Calculations on a layer of F atoms adsorbed on the (110) surface of CoAl terminated by Al and Co (10.3 F atoms per nm²) with r²SCAN+rVV10 on rescaled rev-vdW-DF2 geometries (remark: the same calculation in rev-vdW-DF2 missed its lab check on pure metals; the slab may have a lower magnetic state; magnetic, but relaxed without spin; metastable, as a structure with another adatom moved lies lower) yield a mean E_ads per F from HF(g) with release of ½ H2(g), negative for exothermic adsorption of -1.18 eV.